Calculated properties

Compound & Symmetry & System & Functional & Remark & Result \\
\hline
Ba$_3$Mg$_4$Au$_4$ & Immm, orthorhombic & - & DFT (PBEsol) & - & DOS near E$_F$ (about ±0.4 eV) 0.544 states/eV per atom \\
LiN$_3$ & R-3m, rhombohedral & $\mathrm{O_{N}}$ center (1-fold site), substituted fraction x = 1/24 & PBEsol+D3(BJ) & doubtful: the cell's symmetry or starting geometry may have kept it from a lower structure & highest spin magnetic moment among all atomic sites 0.191 μB \\
W5Cr3N8 & P3m1 & C substituting for N (site 1 of 8), 12.5% C & PBEsol+DMFT & - & highest long-lived on-site d-electron moment in the paramagnetic (PM) phase 1.946 μB; largest equal-time local magnetic moment of any d shell 2.512 μB \\
Hg$_4$SSe$_2$Te & P1, triclinic & $\mathrm{Zn_{Hg}}$ center (next to 1 S, 1 Se and 2 Te), substituted fraction x = 1/16 & r2SCAN meta-GGA & - & calculated energy gap between occupied and unoccupied states 0.000 eV \\
HgCoC$_4$N$_4$S$_4$ & C2, monoclinic & neutral $\mathrm{Co_{i}}$ center, 28-atom simulation cell & DFT (PBEsol) & doubtful: it relaxed to a cell whose proportions differ from the given one's by over 8% & net spin magnetisation per cell 7 μB; highest spin magnetic moment among all atomic sites 2.238 μB \\
(110) Ta$_3$W$_2$Ru surface & P4/mmm, tetragonal & t$_{film}$ = 4.5 Å & vdW-DF2 & doubtful: it includes the strain energy of another functional's geometry & specific surface energy 2.31 J/m^2 \\
TeSe$_2$ & R-3m, rhombohedral & two-dimensional crystal, 5 layers thick & HSE06+D3 & - & calculated direct gap E$_g$,dir 0.698 eV \\
Mg2Co3Ga & R-3m & - & PBEsol+DMFT & - & highest long-lived on-site d-electron moment in the paramagnetic (PM) phase 0.662 μB; largest equal-time local magnetic moment of any d shell 1.483 μB \\